Calculated properties

r2SCAN+rVV10 predicts that monoclinic Cs1 P2 Pu1 S7 (space group P2_1/c) has an elastic constant C46 of 1.7 GPa.

r2SCAN meta-GGA predicts that cubic Ge1 Ni2 Zn3 (space group Fd-3m) has an elastic constant C11 of 229 GPa, an elastic constant C12 of 96.5 GPa and an elastic constant C44 of 46.5 GPa.

r2SCAN+rVV10 predicts that C20H22Mo2N2O8 (space group P-1) has an elastic constant C45 of 3.3 GPa, an elastic constant C46 of -8.9 GPa and an elastic constant C56 of -3.6 GPa.

r2SCAN meta-GGA gives Sc4Pd3Ge (space group R-3m) an elastic constant C11 of 164 GPa, an elastic constant C12 of 94.1 GPa, an elastic constant C13 of 85.1 GPa, an elastic constant C33 of 156 GPa, an elastic constant C44 of 30.7 GPa and an elastic constant C14 of -11.1 GPa.

r2SCAN meta-GGA predicts that monoclinic Ag1 Mg1 Pd3 (space group C2/c) has an elastic constant C44 of 42.7 GPa, an elastic constant C55 of 32.4 GPa, an elastic constant C66 of 55.3 GPa, an elastic constant C15 of 19.5 GPa, an elastic constant C25 of -21.1 GPa and an elastic constant C35 of -3.5 GPa.

r2SCAN meta-GGA predicts that SrCdB2O5 (space group C2/c) has an elastic constant C44 of 32.5 GPa, an elastic constant C55 of 41.1 GPa, an elastic constant C66 of 40.0 GPa, an elastic constant C15 of -14.2 GPa, an elastic constant C25 of 11.9 GPa and an elastic constant C35 of -19.5 GPa.

r2SCAN meta-GGA predicts that orthorhombic Nb2 Ni3 S8 (space group Pbam) has an elastic constant C44 of 22.2 GPa, an elastic constant C55 of 25.8 GPa and an elastic constant C66 of 38.6 GPa.

r2SCAN meta-GGA gives SrMg3GeN4 (space group I41/a) an elastic constant C11 of 203 GPa, an elastic constant C12 of 81.8 GPa, an elastic constant C13 of 72.1 GPa, an elastic constant C33 of 232 GPa, an elastic constant C44 of 69.6 GPa and an elastic constant C66 of 92.2 GPa.

r2SCAN meta-GGA gives Sr2La2MgTi3O12 (space group P1) an elastic constant C44 of 106 GPa, an elastic constant C55 of 99.2 GPa, an elastic constant C66 of 64.6 GPa, an elastic constant C14 of 1.2 GPa, an elastic constant C15 of -5.3 GPa and an elastic constant C16 of -5.6 GPa.

r2SCAN+U+rVV10 gives rhombohedral NiSO3·6H2O (space group R3) an elastic constant C15 of 4.2 GPa.

r2SCAN meta-GGA predicts that trigonal ordered Mg0.5Cd0.5S (space group P3m1) (remark: elastically unstable) has an elastic constant C11 of 53.4 GPa, an elastic constant C12 of 69.7 GPa, an elastic constant C13 of 34.7 GPa, an elastic constant C33 of 127 GPa, an elastic constant C44 of 6.6 GPa and an elastic constant C14 of -16.9 GPa.

r2SCAN+rVV10 predicts that rhombohedral Er1 Se2 Tl1 (space group R-3m) has an elastic constant C11 of 86.6 GPa, an elastic constant C12 of 23.7 GPa, an elastic constant C13 of 31.4 GPa, an elastic constant C33 of 83.1 GPa, an elastic constant C44 of 31.2 GPa and an elastic constant C14 of 12.6 GPa.

r2SCAN+U predicts that monoclinic Hf1 Mn1 O4 (space group P2/c) has an elastic constant C44 of 38.1 GPa, an elastic constant C55 of 106 GPa, an elastic constant C66 of 124 GPa, an elastic constant C15 of -13.8 GPa, an elastic constant C25 of -97.0 GPa and an elastic constant C35 of -41.1 GPa.

r2SCAN meta-GGA gives La2Pt3Au4 (space group Fmmm) (remark: elastically unstable) an elastic constant C11 of 210 GPa, an elastic constant C12 of 100 GPa, an elastic constant C13 of 79.6 GPa, an elastic constant C22 of 241 GPa, an elastic constant C23 of 103 GPa and an elastic constant C33 of 205 GPa.

r2SCAN meta-GGA predicts that hexagonal B6 Nb2 V1 (space group P6/mmm) has an elastic constant C11 of 641 GPa, an elastic constant C12 of 114 GPa, an elastic constant C13 of 178 GPa, an elastic constant C33 of 449 GPa and an elastic constant C44 of 230 GPa.

r2SCAN+U gives monoclinic Mn5 O8 (space group C2/m) an elastic constant C44 of 90.8 GPa, an elastic constant C55 of 21.0 GPa, an elastic constant C66 of 25.1 GPa, an elastic constant C15 of 4.5 GPa, an elastic constant C25 of 5.2 GPa and an elastic constant C35 of 6.8 GPa.